Calculated properties

With PET-OMat-S (machine-learned potential), we obtain for Cu5Rh7 (space group P3m1) an isotropic shear modulus μ (Hill approximation) of 75.63 GPa, a polycrystalline Young's modulus (Hill) of 200.6 GPa, an elastic tensor component C11 of 324.6 GPa, an elastic tensor component C12 of 142.5 GPa, an elastic tensor component C13 of 122.1 GPa and an elastic tensor component C33 of 310.9 GPa. With SevenNet-0 (machine-learned potential), we obtain for Be3CdHg3S7 (space group R3m) (-1% uniaxial strain along [0001]) a cell volume per atom of 21.1 A^3/atom. With PBEsol, we obtain for Cl3CoTl (space group P6_3/mmc) (up-down-up-down spin configuration) a nearest-neighbor distance averaged over all atoms of 2.576 Å. With OFR2, we obtain for Co3NiSi4Zr4 (space group Pm) (+1.5% [010]/[001] shear strain) a N(E) within ~0.4 eV of E_F of 0.686 states/eV per atom. With PET-MAD-S 1.6 (machine-learned potential), we obtain for Cu4HgSn (space group C2/m) a formation enthalpy of 0.13 eV atom⁻¹. With r2SCAN, we obtain for MnPt2Co3 (space group C2/m) (+1.5% uniaxial strain along [010]) a computed electronic band gap of 0.00 eV. Calculations on BaNb6O16 (space group Amm2) with HSE06 yield a calculated density of 5.262 g/cm^3, a nearest-neighbor distance averaged over all atoms of 1.953 Å, an a-axis lattice constant of 3.850 Å, a cell parameter along the b axis of 10.33 Å, a lattice constant c of 15.09 Å and an average Ba-site bond length (9 nearest neighbors) of 2.760 Å. With PBEsol, we obtain for Y2CrMoCSi2 (space group Cm) a computed electronic band gap of 0.00 eV. Calculations on MoS5SeTa2 (space group Cm) with r2SCAN+D3(BJ) yield a min. Ta–1NN distance of 2.447 Å and a maximum first-shell Ta–neighbour separation r_max of 2.585 Å. With MACE-MPA-0 (machine-learned potential), we obtain for LiO4ScZn2 (space group Aem2) a formation enthalpy of -2.27 eV atom⁻¹. Calculations on Al3MgRh4 (space group Cmmm) (biaxial ε_∥ = +0.5%, (001) plane) with r2SCAN yield a computed electronic band gap of 0.00 eV. With PET-MAD-S 1.6 (machine-learned potential), we obtain for AlAsGa2Se3 (space group Cm) (remark: without LO-TO splitting) a highest phonon wavenumber at q = 0 (without LO–TO splitting) of 411 1/cm. With PBEsol, we obtain for CaGdIrPt (space group Amm2) a magnetic moment per atom of 1.75 Bohr magnetons per atom. Calculations on Cl4Cu2Mg (space group Aem2) with r2SCAN (remark: doubtful: it includes the strain energy of another functional's geometry) yield a formation enthalpy of -1.17 eV atom⁻¹. Calculations on InO6PbSbSr (space group F-43m) with CAM-B3LYP yield a computed direct gap E_g,dir of 6.300 eV. With PBEsol, we obtain for MgSe2Zn (space group R3m) an electron band mass of 0.13 m0. Calculations on Na2ZnSiTe4 (space group I-4) (at 2 GPa) with PBEsol yield an a-axis lattice constant of 7.263 Å, a lattice constant c of 8.714 Å, a calculated density of 4.694 g/cm^3, a nearest-neighbor distance averaged over all atoms of 2.654 Å and an average Te-site bond length (2 nearest neighbors) of 2.535 Å. Calculations on C2NTi3 (space group Immm) with revTPSS (remark: doubtful: it includes the strain energy of another functional's geometry) yield a formation enthalpy of -1.30 eV atom⁻¹. Calculations on C20H17ClN2O4 (space group P1) (P = 4 GPa) with HSE06+D3 yield a computed electronic band gap of 4.05 eV. Calculations on BCoMgPd2 (space group P4/mmm) with PET-OMat-S (machine-learned potential) yield a lowest zone-centre optic mode frequency (negative when imaginary) of 48.78 1/cm. Calculations on Br3HgK (space group Pm-3m) with PET-MAD-S 1.6 (machine-learned potential) yield an isotropic shear modulus μ (Hill approximation) of 11.37 GPa, a polycrystalline Young's modulus (Hill) of 30.04 GPa, an elastic tensor component C11 of 49.56 GPa, an elastic tensor component C12 of 17.11 GPa, an elastic tensor component C44 of 8.94 GPa and a Hill-averaged Poisson ratio of 0.321. With RPA@PBEsol, we obtain for Pt3V (space group Pmmn) (remark: doubtful: it includes the strain energy of another functional's geometry) a total energy with respect to the Pm-3m structure of -20.49 meV/atom. Calculations on GaTi3 (space group I4/mmm) with MS-PBEl (remark: doubtful: it includes the strain energy of another functional's geometry) yield a formation enthalpy of -0.34 eV atom⁻¹. Calculations on AuCo2Sn (space group P4/mmm) (+2% biaxial (100) strain at constant perpendicular cell length) with PBEsol+DMFT yield a largest long-lived d-shell local moment in the paramagnetic state of 0.724 μ_B, a highest instantaneous on-site magnetic moment of the d electrons of 1.533 μ_B and a quasiparticle mass enhancement of 2.266. With optB88-vdW, we obtain for NiRh2Ti3 (space group P-3m1) a N(E) within ~0.2 eV of E_F of 1.252 states/eV per atom. With MACE-MPA-0 (machine-learned potential), we obtain for Au2GaRuSc4 (space group R-3m) (remark: without LO-TO splitting) a highest phonon wavenumber at q = 0 (without LO–TO splitting) of 217 1/cm. Calculations on body-centered cubic Ag (+3.6% [001] uniaxial strain, lateral dimensions fixed) with MACE-MPA-0 (machine-learned potential) yield a strain energy E_s of 5.028 meV/atom and a uniaxial stress (tension positive) of 2.307 GPa. With PBEsol, we obtain for AgGaOS (space group P1) (P1 ordering, 60% unlike pairs) (remark: doubtful: a label or description may not fit the structure that was computed) an E_onset (α = 10 μm⁻¹) of 2.477 eV, a reflectance at 589 nm of 23.42 %, a n at 589 nm of 2.855, an imaginary part of the refractive index at 589 nm of 0.225, a n at 193 nm of 2.212 and an imaginary part of the refractive index at 193 nm of 1.520. Calculations on HfIn2MgN4 (space group P2/m) with PBEsol yield a cell volume per atom of 11.8 A^3/atom. Calculations on CuNiRh4 (space group P3m1) (-2.4% [0001] uniaxial strain) with SCAN+rVV10 yield a magnetic moment per atom of 0.35 Bohr magnetons per atom. Calculations on AgMo (space group R-3m) with r2SCAN yield a N(E) within ~0.2 eV of E_F of 0.741 states/eV per atom and a Fermi-surface average of v_F of 6.153 10⁵ m/s. Calculations on stannite Cu2S4SiZn (space group I-42m) with r2SCAN yield an E_onset (α = 10 μm⁻¹) of 2.967 eV, a reflectance at 589 nm of 23.70 %, a n at 589 nm of 2.895, an imaginary part of the refractive index at 589 nm of 0.070, a n at 193 nm of 2.411 and an imaginary part of the refractive index at 193 nm of 1.476.